CaRh₃SnSi (P6̄m2) by r²SCAN → electrons per atom (filled shells, Rh 4d) 8.5, band centre from the Fermi level (filled shells, Rh 4d) -2.49 eV, electrons per atom (filled shells, Sn 5s) 1.4, band centre from the Fermi level (filled shells, Sn 5s) -8.20 eV, electrons per atom (filled shells, Sn 5p) 2.7, band centre from the Fermi level (filled shells, Sn 5p) -3.56 eV
Pt₆AgZn (P4/mmm) by r²SCAN → states at the Fermi level per eV per atom of its element (Pt 5d) 0.89, states at the Fermi level per eV per atom of its element (Ag 4d) 0.11, states at the Fermi level per eV per atom of its element (Zn 3d) 0.007
Fe₇PtN₂ (Fm3̄m) by r²SCAN → permittivity at 633 nm (ε1) 4.9, permittivity at 633 nm (ε2) 20
MgCoSi₂O₆ orthopyroxene by r2SCAN+U → formation energy -2.78 eV per atom
NiTe₄O₁₂ (P1) by r2SCAN+U → gap slope with pressure 18.5 meV/GPa, calculated gap slope with log volume -1.91 eV, log moment slope with log volume -0.04, hydrostatic bulk modulus 103 GPa
BaMg₄Si₂ (Cmmm) by r²SCAN → unscreened plasma energy of free electrons 3.98 eV, least unscreened plasma energy over polarisations 3.43 eV, lowest plasmon 11.87 eV, sunlight absorbed by an opaque piece 45 %, daylight through a 10 nm film 16 %, width of hyperbolic range 0.00 eV
Ca₂AuZnN (P2₁/m) by r²SCAN (remark: metallic, and in good metals electrons carry most of the heat) → bulk over shear modulus 2.35, longitudinal sound speed 3.98 km/s, transverse sound speed 2.07 km/s, mean sound speed 2.32 km/s, Debye temperature 258 K, minimum lattice thermal conductivity 0.63 W/(m K)
BiZnO2F (P21/m) by r2SCAN+rVV10 → electron mass (along b) 0.62 m_e, electron mass (at 20° from c) 0.63 m_e, electron mass (at 20° from the normal to the bc plane) 1.5 m_e